Nb₄Cu₃ (P6/mmm) by r2SCAN => bulk modulus 180 GPa
TbBe₁₃ (Fm-3c) by r2SCAN => nearest neighbours (Be–Be) 2.14 Å, nearest neighbours (Tb–Be) 3.00 Å
MnFeCoSi (F-43m) by r2SCAN => states at the Fermi level per eV per atom of its element (Mn 3d) 0.30, states at the Fermi level per eV per atom of its element (Fe 3d) 0.58, states at the Fermi level per eV per atom of its element (Co 3d) 0.22, states at the Fermi level per eV per atom of its element (Si 3p) 0.071
La₂Ni₃PdSn₄ (P-4m2) by r2SCAN => permittivity at 633 nm (ε1) -1.4, permittivity at 633 nm (ε2) 15
thortveitite-type manganous pyrophosphate by r²SCAN+U shifted to the HSE06 gap => onset of direct absorption at 1 per μm 6.15 eV, theoretical onset above band gap 0.78 eV, onset of direct absorption at 10 per μm 7.31 eV, direct absorption at 589 nm 0.00 per μm, efficiency of an ideal solar cell 0.5 μm thick by direct absorption 0.0 %
Cs₃Tl₂PuO₆ (C2/m) by r2SCAN => mean electron mass 6.00 m_e
Nb2MnFe5B2 (P4/mbm) by r2SCAN => largest spin moment within a sphere 2.78 μB, mean spin splitting in the top 1 eV of filled states 0.022 eV, mean spin splitting in the bottom 1 eV of empty states 0.029 eV, best other order less best altermagnet 0.3 meV per magnetic atom
RbAgTiCl₆ (P312) by r²SCAN+rVV10 => energy of formation -1.71 eV/atom
CuInGa₅ (P4/mmm) by r2SCAN (remark: elastically unstable) => elastic constant (C11) 95.0 GPa, elastic constant (C12) 39.9 GPa, elastic constant (C13) 47.0 GPa, elastic constant (C33) 84.3 GPa, elastic constant (C44) -16.9 GPa, elastic constant (C66) 18.6 GPa
Zr4In2BN (P-3m1) by r2SCAN => interband ε2 (3 eV) 11, interband ε2 (5 eV) 11
Zr₂RhGe₂ (P4/mbm) by r2SCAN => nearest neighbours (Rh–Ge) 2.50 Å, nearest neighbours (Zr–Ge) 2.74 Å
CuMg₃₀VO₃₂ (Pmmm) by r²SCAN+U => quadrupole coupling size (V) 9.39 MHz, highest NQR line (V) 1.87 MHz
strontium pyrotantalate (Fd-3m) by r2SCAN => energy above hull 56 meV/atom, cohesive energy 6.85 eV/atom, density 7.16 g/cm³, formation energy with spin-orbit coupling -3.271 eV/atom
RbCuZnS2 (Cmme) by r²SCAN shifted to the HSE06 gap => refractive index at 589 nm (along a) 2.27, refractive index at 589 nm (along b) 2.13, refractive index at 589 nm (along c) 2.25
HfZr₂Ni₂Pd₂As₄ (Pm) by r2SCAN => mean Bader charge (Hf) 1.76 e, mean Bader charge (Zr) 1.63 e, mean Bader charge (Ni) -0.21 e, mean Bader charge (Pd) -0.48 e, mean Bader charge (As) -0.91 e
CaIrPtGa2 (P4/nmm) by r2SCAN => shear modulus 31.1 GPa, Young's modulus 86.0 GPa, Poisson ratio 0.38, density 10.2 g/cm³, hydrostatic bulk modulus 122 GPa, universal anisotropy index 0.25